1. orthorhombic TaAl in Cmmm: DFT-r2SCAN density of states within about 0.2 eV of the Fermi energy 0.350 states/eV per atom, average Fermi velocity 5.990 10⁵ m/s
2. cubic OsRhAl2(110) surface in Fm-3m, film 4.2 angstroms in thickness: r²SCAN+SOC density of states within about 0.2 eV of the Fermi energy 0.910 states/eV per atom
3. In6Al in C2/m, (100) surface, 5.8 Å film: rev-vdW-DF2 density of states within about 0.2 eV of the Fermi energy 0.531 states/eV per atom
4. Ta2TiC3 in Immm: DFT-PBEsol density of states within about 0.2 eV of the Fermi energy 0.301 states/eV per atom
5. orthorhombic W2Mo(001) surface in Fmmm, film 6.7 angstroms in thickness: DFT-PBE density of states within about 0.2 eV of the Fermi energy 0.949 states/eV per atom
6. CuZn in R-3m: DFT-PBE density of states within about 0.2 eV of the Fermi energy 0.273 states/eV per atom, average Fermi velocity 11.51 10⁵ m/s
7. Li2AgCd in F-43m, (100) surface, 6.9 Å film: PBE+D3 (remark: doubtful) density of states within about 0.2 eV of the Fermi energy 0.467 states/eV per atom
8. TiPt, (100) film, t ≈ 9 Å, outermost Pt atoms replaced with Pd: DFT-PBE density of states within about 0.2 eV of the Fermi energy 1.270 states/eV per atom
9. V2MoRu in Fm-3m: DFT-r2SCAN density of states within about 0.2 eV of the Fermi energy 0.427 states/eV per atom
10. tetragonal LiFeP(100) surface in P4/nmm, film 3.6 angstroms in thickness: DFT-PBE (remark: doubtful: the average over energy may be far from the value at the Fermi level itself, and can even change the other way) density of states within about 0.2 eV of the Fermi energy 0.985 states/eV per atom
11. C14 TaCo2 in P63/mmc, (10-10) surface, 12.4 Å film: r²SCAN+rVV10 density of states within about 0.2 eV of the Fermi energy 1.291 states/eV per atom, DOS spin polarization near EF -23.53 %, largest local spin magnetic moment μ_spin 1.807 μ_B
12. face-centered cubic Ru: revPBE density of states within about 0.2 eV of the Fermi energy 1.061 states/eV per atom, average Fermi velocity 6.912 10⁵ m/s
13. rhombohedral InSbTe3 in R3m, sheet, 3L: optB88-vdW (remark: doubtful) density of states within about 0.2 eV of the Fermi energy 0.166 states/eV per atom
14. BeGeAs2 in R3m, (11-20) surface, 5.8 Å film: DFT-PBEsol (remark: doubtful) density of states within about 0.2 eV of the Fermi energy 0.259 states/eV per atom
15. RuIr in C2/m: DFT-r2SCAN density of states within about 0.2 eV of the Fermi energy 0.860 states/eV per atom, average Fermi velocity 6.853 10⁵ m/s
16. trigonal Fe2VN3(11-20) surface in P3m1, film 6.0 angstroms in thickness: DFT-PBE density of states within about 0.2 eV of the Fermi energy 0.753 states/eV per atom, DOS spin polarization near EF -15.28 %, largest local spin magnetic moment μ_spin 1.257 μ_B
17. MoNi, (001) film, ~11 Å thick ({001} of the parent tetragonal lattice), outermost Mo replaced by W: WC density of states within about 0.2 eV of the Fermi energy 1.539 states/eV per atom, largest local spin magnetic moment μ_spin 0.000 μ_B
18. rhombohedral Hf4N3(11-20) surface in R3m, film 4.8 angstroms in thickness: DFT-PBE density of states within about 0.2 eV of the Fermi energy 0.681 states/eV per atom
19. orthorhombic PtSi(001) surface in Pnma, film 14.8 angstroms in thickness: DFT (LDA) density of states within about 0.2 eV of the Fermi energy 0.357 states/eV per atom
20. NiCu2 in Immm, (010) surface, 8.8 Å film: PW91 (remark: doubtful) density of states within about 0.2 eV of the Fermi energy 0.751 states/eV per atom
21. hexagonal Li2AuP(0001) surface in P63/mmc, film 15.6 angstroms in thickness: DFT (LDA) density of states within about 0.2 eV of the Fermi energy 0.074 states/eV per atom
22. orthorhombic FeNiB2 in Pmn21: RPBE (remark: doubtful) density of states within about 0.2 eV of the Fermi energy 0.374 states/eV per atom
23. orthorhombic WMo3 in Cmmm: WC density of states within about 0.2 eV of the Fermi energy 0.601 states/eV per atom, average Fermi velocity 7.276 10⁵ m/s
24. orthorhombic TiNbSi4(010) surface in Amm2, film 7.1 angstroms in thickness: DFT-PBE density of states within about 0.2 eV of the Fermi energy 0.494 states/eV per atom